Calculated properties

When lutetium(III) bromide (LuBr<sub>3</sub>) (R-3) is calculated with HSE06 hybrid DFT, the calculated minimum direct band gap is 5.56 eV. We ran DFT (PBE) on Fe2CrO6 (I4122) and found that its maximum on-site magnetic moment is 2.82 μB, its magnetization is 0.00 T and its energy of the lowest non-ferromagnetic order relative to the ferromagnetic state is -465 meV per magnetic atom. We ran HSE06 hybrid DFT on Sr<sub>2</sub>PtH<sub>6</sub> (Cmce) and found that its calculated minimum direct band gap is 2.12 eV. When Co<sub>2</sub>CrBr<sub>6</sub> (Pc) is calculated with r2SCAN+U+rVV10 (remark: the magnetic order is undecided), the total magnetic moment per atom is 0.22 μB per atom. When Ba<sub>3</sub>PBr<sub>3</sub> (Cmmm) is calculated with r2SCAN meta-GGA, the enthalpy of formation is -2.12 eV per atom. When Na<sub>2</sub>CdH<sub>4</sub> (Fddd) is calculated with PBEsol, harmonic, the lowest Γ-point optical phonon frequency (PBEsol, negative if imaginary) is 49 cm^-1, the ω<sub>max</sub>(Γ) (PBEsol, no NAC) is 1445 cm^-1, the lowest phonon frequency at cell-doubling q-points (PBEsol, negative if imaginary) is 34 cm^-1, the PBEsol minimum phonon frequency ω<sub>min</sub> (negative if imaginary, otherwise set to 0) is 0 cm^-1, the highest phonon frequency calculated with PBEsol is 1445 cm^-1 and the PBEsol mean phonon frequency ⟨ω⟩ is 533 cm^-1. We ran HSE06 hybrid DFT on TiTeI<sub>2</sub> (C2/m) and found that its mean atomic volume is 38.5 Å3/atom. We ran r2SCAN+U on Li<sub>2</sub>NiAuO<sub>4</sub> (I4/mmm) and found that its maximum on-site magnetic moment is 1.68 μB, its magnetization is 0.00 T, its Fermi-level spin polarization magnitude is 0.0 % and its energy of the lowest non-ferromagnetic order relative to the ferromagnetic state is -46.7 meV per magnetic atom. When Ag<sub>7</sub>Br<sub>9</sub> (Imm2) is calculated with HSEsol, the total magnetic moment per atom is 0.00 μB per atom. When Cs<sub>3</sub>Al<sub>2</sub>F<sub>9</sub> (R-3m) is calculated with r2SCAN meta-GGA, the enthalpy of formation is -3.46 eV per atom. When copper(I) perrhenate (CuReO<sub>4</sub>) (P-1) (without spin polarization) is calculated with r2SCAN meta-GGA, the enthalpy of formation is -1.39 eV per atom. When BaCrAs (P4/nmm) is calculated with r2SCAN linear response, the Curie-Weiss temperature from linear response is -641 K. We ran HSE06 hybrid DFT on CeSeSI<sub>2</sub> (C2/m) and found that its calculated minimum direct band gap is 1.62 eV and its calculated energy gap including spin-orbit interaction is 1.48 eV. When MnLi₃NaH₆ (No. 166) is calculated with r2SCAN meta-GGA, the mean atomic volume is 9.8 Å3/atom. When LiYSiO<sub>4</sub> (Pbcn) is calculated with HSE06 hybrid DFT, the calculated band gap is 6.95 eV. We ran HSE06 hybrid DFT on rubidium arsenide (Rb<sub>3</sub>As) (P6<sub>3</sub>/m) and found that its calculated band gap is 0.00 eV.